First-principles data

LDA gives WCo2Ag (space group P4/mmm) an energy of formation of 0.4 eV/atom.